Computed values

Task: estimate the DSH result for CaGeP<sub>2</sub> [I-42d].
Answer: calculated smallest direct gap 2.397 eV

Task: estimate the BEEF-vdW result for Ta2MoPd [P4/mmm].
Answer: C<sub>13</sub> 157.5 GPa, C<sub>33</sub> 265.6 GPa, C<sub>44</sub> 76.86 GPa, polarization-averaged intraband plasma energy 5.214 eV, ab-plane unscreened plasma frequency 4.919 eV and intraband plasma frequency ω<sub>p</sub> (E ∥ c) 5.759 eV

Q: What does r²SCAN-L give for LiScTe2 [R-3m]?
A: The cell volume per atom is 26 A^3/atom.

Q: What does DFT (r2SCAN) give for HfY<sub>2</sub>LaO [P4/mmm]?
A: The c-axis resistivity–mean free path product is 9.784 10⁻¹⁶ Ω m².

Q: What does HSE06+D3(BJ) give for CF<sub>5</sub>NS<sub>2</sub> [P-1] (pressurized to 4 GPa) (remark: without LO-TO splitting)?
A: The highest phonon wavenumber at q = 0 (without LO–TO splitting) is 2025 cm⁻¹.

Q: What does r²SCAN+rVV10 give for NiFeTiSi<sub>2</sub> [I-4m2]?
A: The density of states within about 0.2 eV of the Fermi energy is 0.572 states/eV per atom.

As measured, MoS2 (molybdenite, P63/mmc) has a density of 4.999 g/cm³.
Task: estimate the r²SCAN+rVV10 result for MoS2 [R-3m].
Answer: unit-cell parameter a 3.191 Å, c-axis length 18.32 Å, theoretical density 4.937 g/cm3, average nearest-neighbor distance 2.419 Å and mean Mo–neighbor distance (6 nearest neighbors) 2.419 Å

Task: estimate the PET-OMAD-S (machine-learned potential) result for ordered AgI<sub>0.25</sub>Cl<sub>0.75</sub> [Pm-3m].
Answer: cell volume per atom 22 A^3/atom

Q: What does rSCAN give for AlCr [Pm-3m] (remark: not the ground state)?
A: The density of states within about 0.2 eV of the Fermi energy is 0.324 states/eV per atom, the average band velocity magnitude at E<sub>F</sub> is 4.502 10⁵ m/s, the spin polarisation of the electronic states near the Fermi level is -57.39 % and the maximum atom-resolved spin moment is 2.627 Bohr magnetons.

Q: What does DFT (PBEsol) give for Hf8AlPb3 [P422]?
A: The ΔE<sub>f</sub> is -0.1 eV atom⁻¹.

Q: What does DFT (r2SCAN) give for Ca4Pt [P2/m]?
A: The frequency of the lowest Γ-point optical mode (negative values denote imaginary frequencies) is 51.29 cm⁻¹.

Task: estimate the hybrid DFT (HSE06) result for Hg<sub>2</sub>Cd<sub>2</sub>Mg<sub>2</sub>TeS<sub>5</sub> [C2] (under uniaxial strain of -3% in the [010] direction).
Answer: frequency of the lowest Γ-point optical mode (negative values denote imaginary frequencies) 24.07 cm⁻¹

Task: estimate the BEEF-vdW result for D022 TaNi3 [I4/mmm] (-3.6% biaxial strain in the (001) plane).
Answer: frequency of the lowest Γ-point optical mode (negative values denote imaginary frequencies) 144.9 cm⁻¹

Task: estimate the SevenNet-l3i5 (machine-learned potential) result for WGe<sub>2</sub> [I4/mmm] (+2% (001) biaxial strain, out-of-plane dimension fixed) (remark: without LO-TO splitting).
Answer: highest phonon wavenumber at q = 0 (without LO–TO splitting) 248 cm⁻¹

Q: What does DFT (PBEsol) give for WAl [P-1] (on the lattice of WPt)?
A: The bulk resistivity at room temperature is 11 uOhm cm.

Task: estimate the DFT (PBEsol) result for CdAg<sub>2</sub>SiSe<sub>3</sub>Te [Cm].
Answer: calculated band gap 0.2 eV